Simulation summary

- a-In–Ga–Zn–O with cation ratio In:Ga:Zn = 4:1:1, Ga atom (bonded to 4 O; 3.06 Å from the defect) at interstitial H (charge -1; as a hydroxyl; nearest metals In at 2.6 Å, In at 2.6 Å, In at 2.7 Å, Ga at 3.1 Å and In at 3.1 Å): LAK on r2SCAN geometries (remark: such values missed their lab check; a learned potential made the glass; metals trap two of the electrons, and in HSE06 such forms are almost never as stable as charge +1; includes a lasting rearrangement of the glass) quadrupole coupling C_Q of ⁷¹Ga 11.6 MHz
- the reaction Ni(tmeda)Cl2* + Zn* → Ni(tmeda)Cl* + ZnCl* on Ni(111), tmeda: tetramethylethylenediamine: RPBE//rev-vdW-DF2 (remark: this method puts whole depositions too far uphill) reaction energy (each species adsorbed separately) -1.22 eV
- aqueous conversion of [Cd(C5H7O2)(OH)(H2O)2] (distorted trigonal bipyramidal, singlet, ligand bound by 2 carbonyl O) to [Cd(C5H7O2)(OH)] (trigonal planar, singlet, ligand bound by 2 carbonyl O), balanced by liquid water; ligand, in any protonation state: acetylacetonate: ωB97M-V/SMD//B3LYP-D4 with no outer waters (remark: not checked against measurements) standard Gibbs energy change at 25 °C 15.4 kJ/mol
- ZrHfO4 in Cmmm, Pt_Hf, chemical potentials referenced to the elemental phases: rev-vdW-DF2 with HSE06 band edges (remark: not checked against measurements) formation energy with Fermi level in mid gap 9.42 eV, most stable charge with Fermi level in mid gap 0.00 e
- Ti at the symmetric Σ9 (221)[1-10] tilt GB in Mo (bcc), solute coverage of 1.12 nm⁻²: DFT-r2SCAN (remark: this method missed its lab check) segregation energy from its most stable site in bulk Mo (negative if bound) (most stable site) -0.29 eV
- oxygen vacancy with incorporated nitrogen near the interface between amorphous HfO2 and the amorphous SiO2 beneath it, 2.0 Å deep in a-HfO2, measured from interface 1: DFT-r2SCAN (remark: one site in one model; the glass itself may hold the carrier; the same calculation in HSE06 missed its lab check) transition level above valence band of amorphous HfO2 (+2/-1) 0.71 eV
- unsupported 6-cation-layer (100) slab cleaved from ferroelectric o-ZrO2 (Pca21), polar c axis, 1 O replaced with F (2 F per O) on each face of a 26 Å² surface cell: PBEsol on r2SCAN+rVV10 geometries (remark: not checked against measurements; the bare film is only metastable) energy change from the bare film (per O replaced by 2 F, taking up HF and giving off H2O, negative if favorable) -2.416 eV
- a-Al2O3 with OH coverage of 7.2 nm⁻², surface O atom (bonded to H and Al, and to Mo of the adsorbate; 0.5 Å below the adsorbate-free surface's top heavy atom) beside intact adsorbed MoCl5, surface coverage 0.90 nm⁻²: r2SCAN on r2SCAN+rVV10 geometries (remark: one small patch, and a learned potential made the glass; the surface is metastable, as it has a lower form) Bader charge of O (ground state) -1.35 e, Bader charge of O (with the core hole, counting its charge) -1.04 e